First-principles data

Ta<sub>2</sub>Al<sub>3</sub> (space group Cmcm, orthorhombic) (pressurized to 20 GPa) was studied in OFR2, where its average DOS within approximately ±0.2 eV of the Fermi level equals 0.532 states/eV per atom.
Li<sub>2</sub>CrI<sub>4</sub> (space group C2/m, monoclinic) was studied in SevenNet-l3i5 (machine-learned potential), where its formation energy per atom equals -0.93 eV per atom.
Ti2VIr2CoAl2 (space group I-4) was studied in PBEsol, where its average DOS within approximately ±0.4 eV of the Fermi level equals 0.621 states/eV per atom, its degree of spin polarisation around E<sub>F</sub> equals -30.46 %, its maximum site-projected spin moment equals 1.503 μB and its total energy with respect to the P-4m2 configuration with 100% unlike-atom pairs equals 54.30 meV atom⁻¹.
Within AM05, WMnFeGa (space group P4222) is found to have an average DOS within approximately ±0.4 eV of the Fermi level of 0.604 states/eV per atom and a ΔE relative to the F-43m configuration of 46.83 meV atom⁻¹.